Calculated properties

With r2SCAN+rVV10, we obtain for the reaction O-H* + HfCp(NMe2)3 → O-Hf(C5H5)(NMe2)2* + HNMe2 (HfCp(NMe2)3 = (cyclopentadienyl)tris(dimethylamido)hafnium) at a full inhibitor layer of 1,2,4-triazole (bound by triazole + OH* → C2H2N3* + H2O; 4.2 per nm²) on amorphous HfO2 with 6.7 OH per nm² (1.19 nm² cell) (remark: not checked against measurements; a surface atom is drawn up, over an unknown barrier; one patch of a glass that a learned potential made) an energy change of reaction from isolated reactants to adsorbed products of -0.30 eV and a reaction energy including product desorption, relative to the separated reactants of 0.25 eV.